Computed values

## rock salt InAs in Fm-3m, #225, -1.5% uniaxial strain along [110]
DFT (PBEsol) results
softest optical mode frequency at q = 0 (negative if unstable): 120.3 1/cm